DFT results

Within RPBE ΔSCF on r2SCAN+rVV10 geometries, a surface Ru atom (bonded to 9 Ru, and to F of the adsorbate; level with the adsorbate-free surface's top heavy atom; one of 11 alike) beside the adsorbed product of the step WF4* → WF3* + F* (earlier: WF6 dissociates at its bond to F, then the fragment gives F to the face) on clean (0001) surface of ruthenium (at a coverage of 0.99/nm²) (remark: its lab check passed, but had no case like this; the product may have lower forms) is found to have a core-level Ru 3d5/2 binding energy (from the Fermi level, calibrated to one measured line) of 279.75 eV and a core-level Ru 3d5/2 binding-energy shift (relative to the substrate's own line) of -0.24 eV.